Calculated properties

[rev-vdW-DF2 on r²SCAN+rVV10 geometries] amorphous SiCN:H dielectric whose H atomic fraction is 39% (represented by Si36N22C28H54), reaction Si-C + H2O → Si-OH + H-C of one molecule with one Si-C bond, at one 1.85 Å bond picked as typical, with the attacked Si bonded to 1 H, 1 N and 2 C, and the leaving C to 1 H and 3 Si at angles of 106°, 110° and 116° to the bond (remark: not checked against measurements; the glass is a bond-switching model): pre-reactive complex energy relative to the separated reactants (free molecule and empty glass) = -0.59 eV
[r²SCAN on r²SCAN+rVV10 geometries] Si40C44H60 model of a-SiC:H at 42 at% H, reaction Si-CH3 + HF → Si-F + CH4 of one molecule with one Si-CH3 bond, at one 1.88 Å bond picked as typical, with the attacked Si bonded to 4 C, and the leaving C to 3 H and 1 Si at angles of 106°, 108° and 120° to the bond (remark: not checked against measurements; the glass is a bond-switching model): pre-reactive complex energy relative to the separated reactants (free molecule and empty glass) = -0.21 eV
[PBE0-D3(BJ) on r²SCAN+rVV10 geometries] borophosphosilicate glass with a 3:2:14 molar ratio of boron to phosphorus to silicon (model composition Si28B6P4O75), reaction P-O + NH3 → P-NH2 + H-O of one molecule with one P-O bond, at one 1.58 Å bond picked for a low transition state and for a low product, with the attacked P bonded to 4 O, and the leaving O to 1 P and 1 Si at an angle of 122° to the bond (remark: not checked against measurements; the glass is a bond-switching model; other bonds change too): pre-reactive complex energy relative to the separated reactants (free molecule and empty glass) = -0.98 eV
[r²SCAN on r²SCAN+rVV10 geometries] methyl-terminated OSG (SiCOH) with Me/Si ≈ 0.67 (Si27C18O45H54 cell), reaction Si-CH3 + H2 → Si-H + CH4 of one molecule with one Si-CH3 bond, at one 1.83 Å bond picked as typical, with the attacked Si bonded to 3 O and 1 C, and the leaving C to 3 H and 1 Si at angles of 109°, 111° and 112° to the bond (remark: not checked against measurements; the glass is a bond-switching model): pre-reactive complex energy relative to the separated reactants (free molecule and empty glass) = 0.03 eV
[r²SCAN+rVV10] SiOCN (amorphous, 11 at% H, model formula Si40O40N18C10H14), reaction Si-N + H2 → Si-H + H-N of one molecule with one Si-N bond, at one 1.73 Å bond picked for a low transition state, with the attacked Si bonded to 2 O, 1 N and 1 C, and the leaving N to 3 Si at angles of 107° and 135° to the bond (remark: not checked against measurements; the glass is a bond-switching model): pre-reactive complex energy relative to the separated reactants (free molecule and empty glass) = -0.12 eV
[PBE0-D3(BJ) on r²SCAN+rVV10 geometries] amorphous Si2N2O network, reaction Si-O + H2 → Si-H + H-O of one molecule with one Si-O bond, at one 1.65 Å bond picked as typical, with the attacked Si bonded to 1 O and 3 N, and the leaving O to 2 Si at an angle of 115° to the bond (remark: not checked against measurements; a learned potential made the glass): pre-reactive complex energy relative to the separated reactants (free molecule and empty glass) = 0.41 eV
[r²SCAN+rVV10] amorphous hydrogenated silicon nitride (SiN:H) with 20 atomic percent hydrogen (simulation cell Si44N62H26), reaction Si-H + HBr → Si-Br + H2 of one molecule with one Si-H bond, at one 1.48 Å bond picked for a low transition state, with the attacked Si bonded to H at 1.48, N at 1.72, N at 1.73 and N at 1.75 Å, and the leaving H to 1 Si (remark: not checked against measurements; the glass is a bond-switching model): pre-reactive complex energy relative to the separated reactants (free molecule and empty glass) = -0.72 eV